When Be replacing In paired with Se replacing P in zinc-blende InP (C3v-symmetric defect, net charge 0) is calculated with PBEsol at r2SCAN's lattice, the Be–P separation averaged over 3 neighbours of the defect's beryllium atom (64-site supercell, single-k-point sampling) is 2.232 Å.